DFT results

Compound	Space group	System	Functional	Remark	Result
In4GaAl3As8	P-4m2, No. 115	-	TASK	-	computed minimum vertical band gap 1.577 eV
Sr2IrO3	Immm, No. 71	-	SevenNet-0 (machine-learned potential)	-	lowest zone-center optical phonon frequency (negative if imaginary) 82.04 cm^-1
BaSnF6	Fm-3m, No. 225	under biaxial strain of +1.6% in the (001) plane	DD-r2SCANH+SOC	doubtful: the k-points may have missed a band edge, or a crossing of bands	computed E_g 12.70 eV
Li2Ga2SeS3	C2, No. 5	-	r²SCAN	-	volume 20.8 Å^3/atom